When Au3Hg4 (space group I4/mmm) is calculated with r2SCAN, the density of states within about 0.2 eV of the Fermi energy is 0.342 states/eV per atom.

When PtTi2Se2Te4 (space group P-6m2) (in the PtMo2Se2Te4 lattice) is calculated with rev-vdW-DF2, the density of states within about 0.2 eV of the Fermi energy is 0.827 states/eV per atom.

We ran r2SCAN-L on TaTi5Pt2 (space group P-4m2) and found that its density of states within about 0.2 eV of the Fermi energy is 0.959 states/eV per atom.

When perovskite-type SmRh3B is calculated with PBEsol, the density of states within about 0.2 eV of the Fermi energy is 2.327 states/eV per atom, the spin polarization around the Fermi energy is 72.04 %, the Hill-averaged shear modulus GH is 75.97 GPa, the VRH Young's modulus is 200.8 GPa, the stiffness matrix element C11 is 339.5 GPa and the stiffness matrix element C12 is 112.0 GPa.

When Sn5C4Si (space group Cm) is calculated with r2SCAN, the density of states within about 0.2 eV of the Fermi energy is 0.121 states/eV per atom.

We ran r2SCAN on Sc5IrGa2 (space group I4/mmm) (in the Ti5IrGa2 lattice) and found that its density of states within about 0.2 eV of the Fermi energy is 0.762 states/eV per atom, its Hill-averaged shear modulus GH is 40.40 GPa, its VRH Young's modulus is 113.2 GPa, its stiffness matrix element C11 is 325.1 GPa, its stiffness matrix element C12 is 97.90 GPa and its stiffness matrix element C13 is 179.6 GPa.

We ran AM05 on Ag2SnSbTe4 (space group P2/m) and found that its density of states within about 0.2 eV of the Fermi energy is 0.272 states/eV per atom.

We ran PBEsol on LaPd2SbAs (space group P4/nmm) and found that its density of states within about 0.2 eV of the Fermi energy is 0.330 states/eV per atom.

We ran LDA on RuPt2NiAl4 (space group Cmmm) and found that its density of states within about 0.2 eV of the Fermi energy is 0.342 states/eV per atom.

We ran PBEsol on HfZrIr6B (space group F-43m) (biaxial ε∥ = -1.5%, (001) plane) and found that its density of states within about 0.2 eV of the Fermi energy is 0.368 states/eV per atom, its strain energy per atom is 12.13 meV/atom and its ⟨σ∥⟩ (tension positive) is -8.928 GPa.

We ran AM05 on Zn2LaAuTe4 (space group P2/m) and found that its density of states within about 0.2 eV of the Fermi energy is 0.166 states/eV per atom.

When LuZrInAl (space group P4mm) is calculated with PBEsol, the density of states within about 0.2 eV of the Fermi energy is 0.935 states/eV per atom and the mean magnitude of the group velocity on the Fermi surface is 3.134 10⁵ m/s.

We ran PBEsol on Al4BN4P (space group R3m) (1 GPa) and found that its density of states within about 0.2 eV of the Fermi energy is 0.143 states/eV per atom.

We ran r2SCAN on ZrMo3 (space group Fm-3m) (in the TiMo3 lattice) and found that its density of states within about 0.2 eV of the Fermi energy is 0.715 states/eV per atom, its mean magnitude of the group velocity on the Fermi surface is 6.831 10⁵ m/s, its Hill-averaged shear modulus GH is 90.65 GPa, its VRH Young's modulus is 245.9 GPa, its stiffness matrix element C11 is 466.4 GPa and its stiffness matrix element C12 is 194.8 GPa.

We ran r2SCAN on Ti4Mo3 (space group Cm) (15 GPa) and found that its density of states within about 0.2 eV of the Fermi energy is 1.032 states/eV per atom.

We ran vdW-DF-C09 on NiGe2 (space group C2/m) ([100] axis strained uniaxially by +1.5%) and found that its density of states within about 0.2 eV of the Fermi energy is 0.339 states/eV per atom.

When TaNb2Cr2N5 (space group Imm2) is calculated with HLE17, the density of states within about 0.2 eV of the Fermi energy is 0.424 states/eV per atom, the spin polarization around the Fermi energy is 8.69 % and the maximum local spin moment is 3.376 μ_B.

We ran GAM on TaW5Mo (space group Fmm2) (biaxial ε∥ = -1.5%, (001) plane) and found that its density of states within about 0.2 eV of the Fermi energy is 0.395 states/eV per atom.

We ran PBEsol on GaIn3N2Sb2 (space group Pm) (remark: doubtful: the average over energy may be far from the value at the Fermi level itself, and can even change the other way) and found that its density of states within about 0.2 eV of the Fermi energy is 0.280 states/eV per atom.

When Y4FeRuCo2 (space group Pm) (biaxial ε∥ = +1.5%, (010) plane) is calculated with PBEsol, the density of states within about 0.2 eV of the Fermi energy is 1.001 states/eV per atom, the spin polarization around the Fermi energy is -33.79 %, the maximum local spin moment is 1.337 μ_B, the strain energy per atom is 3.679 meV/atom and the ⟨σ∥⟩ (tension positive) is 1.888 GPa.

We ran LDA on YGa (space group Cmcm) ([100] axis strained uniaxially by +2%) and found that its density of states within about 0.2 eV of the Fermi energy is 0.830 states/eV per atom and its mean magnitude of the group velocity on the Fermi surface is 2.956 10⁵ m/s.

When AgPtCuAl5 (space group P4mm) ([001] axis strained uniaxially by +1.5%) is calculated with WC, the density of states within about 0.2 eV of the Fermi energy is 0.294 states/eV per atom.

We ran SCAN on Hf2OsIn (space group P4/mmm) (in the Hf2FeIn lattice) and found that its density of states within about 0.2 eV of the Fermi energy is 0.704 states/eV per atom.

We ran r2SCAN on ScNbRuIn (space group P4mm) and found that its density of states within about 0.2 eV of the Fermi energy is 0.758 states/eV per atom and its mean magnitude of the group velocity on the Fermi surface is 2.451 10⁵ m/s.